adsorbed BOH on W(110); rev-vdW-DF2; shortest B–W bond length between adsorbate and surface: 2.24 Å; intra-adsorbate B–O bond length: 1.37 Å; intra-adsorbate O–H bond length: 0.97 Å
amorphous In-Ga-Zn-O (In:Ga:Zn = 1:2:1), Ga atom (bonded to 4 O; 3.95 Å from the defect) at an O vacancy (charge 0; the missing O was bonded to 3 In; nearest metals In at 1.8 Å, In at 2.0 Å, In at 2.6 Å, Ga at 3.4 Å and Ga at 4.0 Å); r²SCAN (remark: such values missed their lab check; a learned potential made the glass; includes a lasting rearrangement of the glass); C_Q(⁷¹Ga): -9.6 MHz; EFG asymmetry parameter η: 0.81
amorphous In-Ga oxide (In:Ga = 3:1), O atom (bonded to 2 In and 1 Ga; 2.76 Å from the defect) at interstitial H (charge -1; as H on metal; nearest metals In at 1.8 Å, In at 2.1 Å, In at 3.1 Å, In at 3.5 Å and In at 3.7 Å); HSE06 on r2SCAN geometries (remark: such values missed their lab check; a learned potential made the glass; usually not the lowest form at this charge); C_Q (e²qQ/h) of ¹⁷O: 5.67 MHz
gaseous HfCp2Me, name: bis(cyclopentadienyl)(methyl)hafnium; r2SCAN-D4//ωB97X-D3(BJ) (remark: not checked against measurements; more diffuse functions might bind the anion more); adiabatic electron affinity: 0.16 eV; negative-ion vertical detachment energy: 0.20 eV